At the r²SCAN level, sulvanite-type copper tantalum selenide (#215) ([111] axis strained uniaxially by +1.6%) shows a volume of 22.9 Å³ per atom.
At the r²SCAN level, W$_5$MoN$_6$ (#44) (+1.5% (001) biaxial strain) shows a longest distance from Mo to its first shell of neighbours of 2.577 Å and a strain normal to the (001) plane of -0.871 %.
According to PBEsol, a two-dimensional (2D) nanosheet of GeZrBi$_2$Br$_2$ (same cell size and shape as HfZrBi$_2$Br$_2$) has a work function of 4.13 eV.
According to PBEsol, FeTeSe (Pmn21) (+0.75% uniaxial strain along [010]) has a lattice constant a of 3.693 Å, a lattice constant b of 4.981 Å, a lattice constant c of 5.933 Å, a density of 7.987 g/cm³, a mean distance to the nearest neighbour of 2.412 Å and a shortest distance from Fe to its first shell of neighbours of 2.381 Å.
According to PBEsol, AgScO2 (I41/amd) has a lowest optical phonon at the zone centre (negative if imaginary) of -29.30 cm⁻¹, a mean electronic relative permittivity of 6.652 and a long-wavelength refractive index (mean over directions) of 2.579.
At the PBEsol level, Cd$_2$PdIn (#216) (same cell size and shape as Mg$_2$PdIn) shows a density of states within about 0.2 eV of the Fermi level of 0.230 states/eV per atom and a mean Fermi velocity of 12.75 10⁵ m/s.
At the LAK level, ScBi$_2$GaO$_6$ (#146) (remark: doubtful: it includes the strain energy of another functional's geometry) shows an energy of formation of -2.19 eV per atom.
At the GLLB-SC level, SrCaHf$_2$O$_6$ (#121) (-3.6% (001) biaxial strain) (remark: doubtful) shows a hole mass (harmonic mean over directions) of 1.042 m_e.